DFT results

a tunnelling model on r2SCAN (VASP, relaxed) gives P_Ge in plane 1 of the a-Ti0.50(Si,Ge)0.50/Si0.5Ge0.5 interface (sample 16, site 4, coordination: 2 Ti + 3 Ge) a log10 of the contact resistivity in Ω cm² of -8.73. a tunnelling model on HSE06 + SOC predicts that a-Ti0.50Si0.50/Si (contact sample 23, dopant: Ga_Si, plane 2, site 1, NN: 4 Si) has a log10 of the contact resistivity in Ω cm² of -8.97. a tunnelling model on r2SCAN (VASP, relaxed, k points: 6) predicts that a-Ti0.50Si0.50/Si (contact sample 21, dopant: B_Si, plane 3, site 1, NN: 4 Si) has a log10 of the contact resistivity in Ω cm² of -9.39. a tunnelling model on r2SCAN (VASP, relaxed, spin orbit: False) gives a-Ti0.33Si0.67/Si (contact sample 4, dopant: In_Si, plane 2, site 3, NN: 4 Si) a log10 of the contact resistivity in Ω cm² of -9.31.